At the r2SCAN with semicore states level, an O atom (bonded to 4 In at 2.13 to 2.41 Å) (the lower in coupling of 2 such) in amorphous In-Zn-O with In:Zn = 2:1 (pristine structure from quench run 7) (remark: such values missed their lab check; a learned potential made the glass) shows a C_Q(¹⁷O) of 1.14 MHz.